amorphous SiO2 surface with an OH density of 4.1 nm⁻², dichlorobis(cyclopentadienyl)hafnium adsorbed on a full inhibitor layer of bis(dimethylamino)dimethylsilane (bound by SiMe2(NMe2)2 + H* → SiC4H12N* + C2H7N; 2.1 per nm²), 1.45 nm² supercell, gas pressure 10 Pa by transition-state theory on r2SCAN+rVV10 (remark: not checked against measurements; one patch of a glass that a learned potential made; the slab has a lower form; with estimated vibrations) => log10 of the fractional coverage of physisorbed or chemisorbed intact molecules in equilibrium with the gas at 250 °C, not counting reactions -6.4